Calculated properties

[r²SCAN+rVV10] OH-terminated α-cristobalite SiO2(101) with 4.9 single Si-OH groups per nm², band of the bend of OH bonded to two Hf (the lower in wavenumber of 2 such; one mode per cell) at the reacting site after the step Hf-O-H* + Hf(NMe2)4 → Hf-O-Hf(NMe2)3* + HNMe2 (earlier: HfCl4 binds at O-H and loses Cl as HCl, then H2O replaces the grafted group's Cl with OH, releasing HCl (three times)), lateral cell size 1.6 nm² (remark: such values missed their lab check in r2SCAN+rVV10; the product may have lower forms): wave number (harmonic) = 481 cm⁻¹, harmonic wavenumber after deuteration (H → D) = 375 cm⁻¹
[r²SCAN+rVV10] HfO2(001) (monoclinic, hydroxylated, 7.6 bridging OH/nm²), band of the bend of OH bonded to two Hf (the 4th highest in wavenumber of 5 such; 2 modes per cell) at the reacting site after the step O-H* + (O)2HfCl2* → (O)3HfCl* + HCl (earlier: HfCl4 binds at O-H and loses Cl as HCl, then the grafted group loses Cl as HCl to another O-H; one surface proton had also moved), lateral cell size 1.1 nm² (remark: such values missed their lab check in r2SCAN+rVV10; the product may have lower forms): intensity-weighted band center in the harmonic approximation = 829 cm⁻¹, harmonic wavenumber after deuteration (H → D) = 615 cm⁻¹
[r²SCAN+rVV10] β-Si3N4(0001) with 6.0 NH2 and 6.0 NH per nm², band of the bend of CH bonded to two C and Ru (the 5th highest in wavenumber of 7 such; one mode per cell) at the reacting site after the step Ru(chd)(CO)3 → Ru(chd)(CO)2* + CO (chd = 1,3-cyclohexadiene), 1.5 nm² cell (remark: such values missed their lab check in r2SCAN+rVV10; the product may have lower forms): wave number (harmonic) = 1006 cm⁻¹
[DFT (r2SCAN)] 2H-MoS2 (P63/mmc), N on S's site next to a vacancy of S, 2H polytype, at the measured lattice, charge -1, C3v symmetry, local vibrational mode: the 2nd highest of 2 (remark: may lie within the host's longitudinal optical band): wave number within the harmonic approximation = 487 cm⁻¹
[rev-vdW-DF2] hydroxylated monoclinic ZrO2(-111), with 4.5 bridging OH per nm², band of the Hf-O stretch of O bonded to Hf and three Zr (mixed with the Zr-O stretch of O bonded to Hf and three Zr; Zr-O stretch of O bonded to Hf and Zr; one mode per cell) at the reacting site before the step O-H* + O-HfCl3* → (O)2HfCl2* + HCl (earlier: HfCl4 binds at O-H and loses Cl as HCl), 1.3 nm² cell (remark: such values missed their lab check in r2SCAN+rVV10; less sure, as it couples to atoms that were held): wave number (harmonic) = 514 cm⁻¹
[rev-vdW-DF2] clean Ir(111), band of the skeletal bend at N bonded to two C and two Ir (mixed with the skeletal bend at Ir bonded to 9 Ir and N; antisymmetric Ir-N stretch of N bonded to two C and two Ir; the 2nd highest in wavenumber of 3 such; one mode per cell) at the reacting site after the step Hf(NMe2)4 → Hf(NMe2)3* + NMe2*, lateral cell size 1.0 nm² (remark: such values missed their lab check in r2SCAN+rVV10; the product may have lower forms): wave number (harmonic) = 409 cm⁻¹
[DFT (r2SCAN)] diamond cubic silicon, (Sn_Si + C_i) complex, charge -1, Cs symmetry, local vibrational mode: the 4th highest of 4 found about its light atoms, mostly of atoms other than the defect's C (remark: the defect has a further local mode, which wasn't calculated): wave number within the harmonic approximation = 528 cm⁻¹
[RPBE at r²SCAN's lattice] 4H-silicon carbide, (P_Si + V_Si) complex, 4H polytype, charge -1, Cs symmetry, local vibrational mode: the 2nd highest of 2, mostly of atoms other than the defect's P, in a phonon gap (remark: its lab check passed, but had no case like this): wave number within the harmonic approximation = 720 cm⁻¹
[rev-vdW-DF2] otherwise H-covered Ge(110), band of the antisymmetric B-H stretch of BH2 bonded to Ge (one mode per cell) at the reacting site after the step BH3(g) → BH2* + H* (at two bonded surface atoms (bare Ge and bare Ge)), 1.4 nm² cell (remark: the product may have lower forms): wave number (harmonic) = 2622 cm⁻¹
[rev-vdW-DF2] amorphous InGaZnO4 with 6.9 OH/nm², band of the rock of SiH2 bonded to two O (mixed with the skeletal bend at SiH2 bonded to two O; one mode per cell) at the reacting site after the step O-H* + O-SiH2(NEt2)* → (O)2SiH2* + HNEt2 (earlier: SiH2(NEt2)2 binds at O-H and loses NEt2 as HNEt2), lateral cell size 1.2 nm² (remark: such values missed their lab check in r2SCAN+rVV10; one small patch, and a learned potential made the glass; the product may have lower forms): wave number (harmonic) = 664 cm⁻¹
[r²SCAN+rVV10] hydroxylated α-Al2O3(1-102) surface with 4.1 terminal and 4.1 bridging OH groups per nm², band of the Al-O stretch of O bonded to three Al and Hf (mixed with the Al-O stretch of OH bonded to Al; one mode per cell) at the reacting site after the step O-H* + HfCl4 → O-HfCl3* + HCl, lateral cell size 1.2 nm² (remark: such values missed their lab check in r2SCAN+rVV10; the product may have lower forms; less sure, as it couples to atoms that were held): wave number (harmonic) = 651 cm⁻¹